According to r²SCAN+rVV10, I4/m Ga2Te5(100) on I4/mmm Nd2O2Te(101) has a work of separation of 0.37 J/m², a shortest distance across of 3.29 Å and an interface dipole of 1.36 eV. According to r²SCAN+rVV10, Ba<sub>2</sub>In<sub>2</sub>O<sub>5</sub> (100) deposited on InGaO<sub>3</sub> (11-20) has a work of separation of 1.58 J/m², a shortest distance across of 1.79 Å and an interface dipole of 1.40 eV.